O* on the Pt monolayer of Pt/Ir/Ru(0001) with +3.5% applied strain by r2SCAN (VASP, free layers: 2, k points: 12, layers: 4) => adsorption energy of oxygen at a coverage of 1/4 ML -0.87 eV, adsorption energy E_ads of the O added between 1/4 and 1/2 ML -0.52 eV